Computed values

reaction CCCHCHO* + O* → CCCHCO* + OH* on the Ir(100) surface; rev-vdW-DF2; C–H distance in the transition state, breaking bond 1.52 angstrom; length of the forming H-O bond in the transition state 1.14 angstrom; transition-state imaginary-mode wavenumber with immobile slab atoms, sign dropped 962 1/cm; q$_{ads}$(TS), net Bader charge -1.38 e; ZPE correction to E$_{a}$,fwd -0.14 eV